CuZnSn2As4 [#82], 119Sn Mössbauer parameters; r²SCAN+rVV10; mean isomer shift δ with respect to CaSnO3 or SnO2: 1.90 mm/s
Ba2Pd2Bi [#15]; r²SCAN+rVV10; ρ × λ (worst axis): 65.7 ×10⁻¹⁶ Ω m²
MgCu2Ga [#225]; r2SCAN; lightness in the CIE L*a*b* color space: 80; a*: -7; b* value: -8; CIELAB chroma: 10
Sc5Co2As [#140]; r2SCAN; magnetic moment per atom: 0.0 Bohr magnetons per atom
C18H18Bi2Br6S4 [#2]; HSE06; calculated smallest direct band-gap energy E_g,dir: 3.05 eV; calculated band gap with SOC: 2.20 eV; calculated E_g^dir (with SOC): 2.28 eV
InTa4S8 [#194]; r2SCAN; lightness in the CIE L*a*b* color space: 57; a*: -3; b* value: -6; CIELAB chroma: 6
Tl2TcBr4Cl2 [C2/m]; r²SCAN+rVV10; V_zz(Br): 27.5 ×10²¹ V/m²; EFG asymmetry parameter η at the Br site: 0.12; unsigned quadrupole coupling constant (QCC) of Br: 205 MHz; highest Br NQR frequency: 103 MHz; V_zz(Cl): 13.1 ×10²¹ V/m²; EFG asymmetry parameter η at the Cl site: 0.01
PbMgMn2F8 [#65]; r²SCAN+U; hole effective mass along [100]: 2.5 m_e; b-axis hole effective mass: 25 m_e; effective hole mass along the crystallographic c axis: 37 m_e
KAu2F7 [C2/c]; r2SCAN; convex hull distance ΔE_hull: 15 meV per atom; cohesive energy per atom: 3.01 eV per atom; calculated density: 5.57 g/cm^3; formation energy E_f calculated with spin–orbit coupling (SOC): -1.648 eV per atom
Tl2CeP2S7 [#14]; r²SCAN+rVV10; electron effective mass m*: 31.00 m_e
UPdPt6 [P4/mmm]; r2SCAN; V_zz(Pd): -2.13 ×10²¹ V/m²; EFG asymmetry parameter η at the Pd site: 0.24; unsigned quadrupole coupling constant (QCC) of Pd: 33.9 MHz; highest Pd NQR frequency: 10.1 MHz
Sc5HfAg4 [#123]; r2SCAN; reflectivity (450 nm): 44 %; reflectivity (550 nm): 40 %; reflectivity (633 nm): 48 %; reflectivity (650 nm): 51 %
Mg4Pd3Ga [#123]; r2SCAN; palladium 4d density of states at the Fermi energy per eV per palladium atom: 0.16; gallium 4s density of states at the Fermi energy per eV per gallium atom: 0.11; gallium 4p density of states at the Fermi energy per eV per gallium atom: 0.43
La6AsP2Te3 [#12]; r²SCAN+rVV10; Fermi-level density of states: 0.43 per eV per atom
Ti3CuAl2C [#227]; r2SCAN; average Ti Bader charge: 1.34 e; average Cu Bader charge: -2.77 e; average Al Bader charge: 0.48 e; average C Bader charge: -2.20 e
LiAcCl4 [#88]; HSE06; calculated bandgap energy: 6.9 eV
CeHICl [#164]; r²SCAN+rVV10; ⟨V_Bader⟩(Ce): 19.6 Å³; ⟨V_Bader⟩(H): 8.4 Å³; ⟨V_Bader⟩(I): 42.3 Å³; ⟨V_Bader⟩(Cl): 31.0 Å³
Li2UPuF8 [I-4]; r²SCAN+U; convex hull distance ΔE_hull: 47 meV per atom; calculated density: 6.67 g/cm^3
Y4CuAg [#123]; r2SCAN; ρ × λ (worst axis): 49.5 ×10⁻¹⁶ Ω m²
GaCr5Se8 [#12]; r2SCAN; calculated bandgap energy: 0.4 eV
Ta14WMo [P4/mmm]; r2SCAN; ρ × λ (worst axis): 5.35 ×10⁻¹⁶ Ω m²
WMnFeGa [#216]; r2SCAN; Pugh's ratio B/G: 1.81; v_l: 5.09 km s⁻¹; shear sound velocity: 2.87 km s⁻¹; Debye sound velocity v_D: 3.19 km s⁻¹; Θ_D: 402 K; minimum lattice thermal conductivity κ_min: 1.1 W/m·K
RbLaTe2O8 [#15]; HSE06; calculated bandgap energy: 4.0 eV
palladium disulfide [#12]; r²SCAN+rVV10; electron effective mass m*: 0.47 m_e